Computed values

According to DFT-r2SCAN, Ag5PS4ICl (space group Pm) has a mean atomic volume of 22.9 Å^3/atom.

At the DFT-r2SCAN level, a Sn-on-Ge substitution (SnGe) in B20 RhGe (space group P213) (site fraction 1/16) shows a density of states within about 0.4 eV of the Fermi energy of 0.275 states/eV per atom.

At the DFT-r2SCAN level, monoclinic MgCd3O4(010) surface (space group Cm) (5.3 Å slab) shows a theoretical E_gap of 1.55 eV.

According to optB88-vdW, the (100) surface of Lu2Pd2In (space group P4/mbm) (7.6 Å film) (remark: doubtful: it includes the strain energy of another functional's geometry) has a surface energy per unit area of 1.52 J/m2.

According to DFT-r2SCAN, hexagonal Os (space group P63/mmc) (at a (0001) biaxial strain of +1.5%) has a density of states within about 0.4 eV of the Fermi energy of 0.558 states/eV per atom.

According to DFT-PBEsol, rhombohedral InGaAl2O6 (space group R3) has a cell parameter a of 5.021 Å, a unit cell dimension c of 13.34 Å, a ρ of 5.720 g/cm3, a ⟨d_NN⟩ of 1.911 Å and a mean interatomic distance between aluminum and its 6 nearest neighbouring atoms of 1.935 Å.

According to WC, Cd substituting for Al in Rh3Al (space group P63/mmc) (1 in 6) (remark: doubtful: it includes the strain energy of another functional's geometry) has a substitution energy of 2.14 eV.

At the DFT-PBEsol level, fcc Ca(110) surface (space group Fm-3m) (9.6 Å slab) shows a slab thickness between the outermost nuclei of 7.614 Å.